formula & space group & method & theoretical band gap [eV] \\
\hline
tetragonal Ac2O2BrCl & P4mm & LDA & 3.96 \\